dolomite-type barium titanium borate
functional: HSE06 hybrid DFT
theoretical smallest direct band-gap energy E_g,dir: 4.24 eV

CsAuS [Cmcm, No. 63]
functional: r2SCAN+rVV10 with independent particles and HSE06's gap, at long wavelengths
Δn(ω→0) in the IPA: 0.343
zero-frequency IPA refractive index n(0): 2.14

Ca₂Mg₂GeSi [P4mm, No. 99]
functional: HSE06 hybrid DFT
theoretical bandgap: 0.50 eV

Ca₇Mg₅Te₄O₂₄ [P1, No. 1]
functional: r2SCAN meta-GGA
highest piezoelectric coupling k² for thickness-longitudinal vibration: 0.7 %
maximum longitudinal piezoelectric coefficient d_33: 2.8 pC/N
highest longitudinal piezoelectric stress constant: 0.50 C/m2
max. clamped-film piezoelectric constant e31,f: 0.66 C/m2
maximum piezoelectric voltage constant g_33: 20.5 mV m/N
largest ratio of the squared effective piezoelectric coefficient e31,f to the absolute permittivity: 2.9 GPa

BaCl2 [P4/nmm]
functional: r2SCAN meta-GGA
static k value: 14.9
experiment: BaCl2 (Pnma): static permittivity = 11.4 (298 K, at 60 MHz)

Eu₂Os₃B₅ [C2, No. 5]
functional: r2SCAN meta-GGA
theoretical bandgap: 0.00 eV

Ga₂Al₅Ge₃Sb₆ [Imm2, No. 44]
functional: r2SCAN meta-GGA
volume: 27.7 Å3/atom

PbO (lead monoxide) [Ibam, No. 72]
functional: r2SCAN+rVV10
compression modulus: 28 GPa
experiment: PbO (phase not stated): bulk modulus = 23.1 GPa